Within r²SCAN+rVV10, tetragonal hafnium oxide (101) covered by hexagonal Ti₂AlC (0001), lattice match 2 is found to have a shortest distance across of 2.04 Å and an interface dipole of 1.39 eV.
a silicon carbide (110) (F-43m)/rhombohedral Bi₂Te₂S (0001) heterostructure was studied in r²SCAN+rVV10 with HSE06 band edges, where its valence offset (film less substrate) equals -0.206 eV and its conduction offset (film less substrate) equals 1.78 eV.
Within r²SCAN+rVV10 with HSE06 band edges, Fm-3m Au(100) on Imma Zn2SnO4(010) [spinel (110)] (remark: this method failed a lab check: a barrier's change between two metals on one substrate) is found to have an electron barrier of 0.868 eV and a hole barrier of 1.95 eV.
a PbSnₓTi₁₋ₓO₃ (x = 0.75)/lead hafnate heterostructure, strained to BaHf₀.₅Ti₀.₅O₃ (001) was studied in a dielectric-dependent hybrid+SOC, where its hole barrier from the first layer into the second equals -0.305 eV, its calculated first layer's gap equals 3.42 eV and its calculated second layer's gap equals 3.58 eV.
a lead metastannate/lead hafnate heterostructure, strained to LaInO₃ (001) was studied in a dielectric-dependent hybrid+SOC, where its hole barrier from the first layer into the second equals -0.294 eV, its calculated first layer's gap equals 2.99 eV and its calculated second layer's gap equals 3.33 eV.
Within DFT-r2SCAN, Ca₂YO₃ in Immm, #71 is found to have a shear modulus of 88 GPa and a Young's modulus of 217 GPa.
Within DFT-r2SCAN, ZrFe₆Ge₆ in P6/mmm, #191 is found to have a bulk modulus of 144 GPa.
P212121 BaSiO3(001) on P63mc CdSe(10-10) was studied in r²SCAN+rVV10, where its work of separation equals 0.401 J/m², its shortest distance across equals 2.20 Å and its interface dipole equals -1.29 eV.
Within r²SCAN+rVV10, cubic neodymium monoselenide (100) covered by cubic sodium (100) is found to have a work of separation of 0.584 J/m², a shortest distance across of 2.84 Å and a contact potential of 0.0483 eV.
C2/m Ti8Se3(001) on Fm-3m Cu(111), fit 3 was studied in r²SCAN+rVV10, where its work of separation equals 2.80 J/m², its shortest distance across equals 2.38 Å and its contact potential equals -1.18 eV.
Within r²SCAN+rVV10 with HSE06 band edges, a cubic yttrium oxide (110)/silicon carbide (110) (F-43m) heterostructure is found to have a valence offset (film less substrate) of -2.16 eV and a conduction offset (film less substrate) of 1.30 eV.
TbMnSi₂ (061) in Cmcm, #63 was studied in DFT-r2SCAN, where its work function equals 3.94 eV.